AlB2N3, O_{N} center in a sheet, 8.33% O doping / HSE06 / ionisation energy: 2.20 eV
orthorhombic Ag2SeSiTe2 in Cmc2_1, No. 36, (0 1 0) surface, 11.1 Å thick film / LDA / ionisation energy: 5.26 eV
orthorhombic BeCl3Rb in Cmc2_1, No. 36, (0 1 0) surface, 13.7 Å thick film / WC / ionisation energy: 6.71 eV
tetragonal ordered Cd0.2Hg0.4Zn0.4Te in I-4m2, No. 119, (1 0 0) surface, 8.9 Å thick film / r2SCAN / ionisation energy: 5.23 eV
Pt2Se8SnTi, nanosheet / r2SCAN / ionisation energy: 5.63 eV
orthorhombic ordered Sn0.5Si0.5O2 in Cmmm, No. 65, (0 1 0) surface, 9.7 Å thick film / r2SCAN / ionisation energy: 7.26 eV
ordered Sn0.5Ge0.5Bi2Te4, Sb_{Bi} center (site 1 of 2) in a sheet, 12.5% Sb doping / r2SCAN / ionisation energy: 5.08 eV
orthorhombic Mg2MnSe3 in Imm2, No. 44, (1 0 0) surface, 6.3 Å thick film / LDA (remark: not the ground state) / ionisation energy: 5.36 eV
orthorhombic ordered Ga0.6Al0.4P0.8Sb0.2 in Imm2, No. 44, (0 1 0) surface, 4.0 Å thick film / r2SCAN / ionisation energy: 4.87 eV
monoclinic CoITe in C2/m, No. 12, nanosheet, 1 layer thick / HSEsol / ionisation energy: 5.43 eV
monoclinic ordered AlP0.4As0.4Sb0.2 in Cm, No. 8, (0 1 0) surface, 8.0 Å thick film / PBEsol / ionisation energy: 5.38 eV
KNa2Sb in Fm-3m, (110) surface, 8.2 Å film / HISS / ionisation energy: 3.59 eV